At the SevenNet-l3i5 (machine-learned potential) level, LuCuCoAsP [C2221] (remark: doubtful: it relaxed to a cell whose proportions differ from the given one's by over 8%) shows a volume of 15.1 Å³/atom.